Computed values

Compound & Space group & System & Theory & Electron work function [eV] \\
\hline
Sr-Ni-Sn compound SrNiSn$_3$ & I4mm & (100)-oriented surface, no spin & r2SCAN meta-GGA & 3.81 \\